Calculated properties

formula, symmetry, case, functional, remark, result
VCo2Pt, P4/mmm, -, r²SCAN, doubtful, unit-cell edge length a 3.683 Å; cell parameter along the c axis 3.660 Å
scheelite calcium wolframate, -, "point defect Fe(W), with 25% iron", mBEEF, -, net μ_spin per cell 2 Bohr magnetons; largest local magnetic moment (spin contribution) 1.271 Bohr magnetons
LaRhP, #109, "(1 1 0) facet, 7.2 Å thick", optB88-vdW, -, average DOS within approximately ±0.2 eV of the Fermi level 0.479 states/eV per atom
PdCuIn4, #97, "(1 0 0) facet, 13.2 Å thick", r2SCAN+SOC, -, electron work function 4.18 eV
CrB-type nickel monoboride, -, "point defect Ge(Ni), 1 out of 12", LDA, -, average DOS within approximately ±0.4 eV of the Fermi level 0.433 states/eV per atom
Ba3BiAsS8, #156, -, r²SCAN, -, computed energy band gap 0.67 eV
Ir3CuAl4, #123, "(1 1 0) facet, 10.5 Å thick", MACE-MPA-0 (machine-learned potential), -, E_surf 1.61 J/m2
Sc2AuAl3, R-3m, "Ag substituting for Au, 1 in 8", HSE06, -, substitution energy 1.06 eV
Cs5AuBr4, I4/mmm, -, HSE06, -, E_f -1.63 eV atom⁻¹
CsKNa2Te2, #12, "point defect Hg(Na), 1 out of 8", HSE06, doubtful, net μ_spin per cell 0.500 Bohr magnetons; largest local magnetic moment (spin contribution) 0.106 Bohr magnetons
Pd5Sn, #12, -, rev-vdW-DF2, doubtful: it includes the strain energy of another functional's geometry, E_f -0.23 eV atom⁻¹
Zr4ZnGaC2, #187, "(11-20) facet, 6.6 Å thick", r²SCAN, -, computed energy band gap 0.00 eV
Mg2In7, #162, "(10-11) facet, 8.4 Å thick", HSE06, -, computed energy band gap 0.00 eV
ScAgP2O7, C2, "Si substituting for P, 1 in 6", DD-PBE0, -, computed max. energy gap near EF 4.719 eV; net μ_spin per cell 1 Bohr magnetons; largest local magnetic moment (spin contribution) 0.410 Bohr magnetons
NaLiN6, #10, -, PBEsol, -, electron effective mass m* 1.22 m₀
MgAg2Cu, -, "(110)-oriented film, ca. 11 Å thick, outermost silver exchanged for lithium", HSE06, doubtful, average DOS within approximately ±0.2 eV of the Fermi level 0.376 states/eV per atom
Ti4GaC2S, #187, -, PET-OMAD-S (machine-learned potential), -, bulk modulus 152 GPa
BaMgCu2, #194, "point defect Mn(Cu), 1 out of 16", PBEsol, -, substitution energy 1.39 eV
TiPd2Au4, #12, "point defect W(Ti), 1 out of 4", MACE-MPA-0 (machine-learned potential), -, substitution energy 2.91 eV
CuBiO2, Immm, "H substituting for O, 1 in 16", r²SCAN, -, unit-cell edge length a 3.968 Å; cell length b 5.928 Å; cell parameter along the c axis 11.13 Å; avg. dopant–NN distance 1.499 Å; lattice volume change on a per-atom basis -0.714 %
Ni4Si, #87, -, mBEEF, -, computed energy band gap 0.00 eV
TiMo, #59, "(0 1 0) facet, 14.1 Å thick", PBEsol, -, E_surf 2.79 J/m2
Ti6Bi2N, -, "(0001)-oriented film, ca. 14 Å thick, in the ordered crystal's own setting, outermost Bi sites occupied by As", BEEF-vdW, "doubtful: the cells may be in different spin or electronic states, so their differences needn't come from the stated change", average DOS within approximately ±0.2 eV of the Fermi level 1.195 states/eV per atom
HfVO4, #47, -, PBEsol, -, lowest optical phonon frequency at Γ (imaginary shown as negative) -298.1 1/cm